Computed values

Compound, System, Theory, Remark, ΔΔE_ads vs. clean surface (positive = weaker binding) [eV]
HCO(ads) on Ru(10-15) with an initial acetylacetonate coverage of 1.8 per nm², "1.69 nm² cell, acac: acetylacetonate", r²SCAN+rVV10//rev-vdW-DF2, the same calculation in rev-vdW-DF2 missed its lab check on clean surfaces; the clean surface's cell may differ in width, -0.06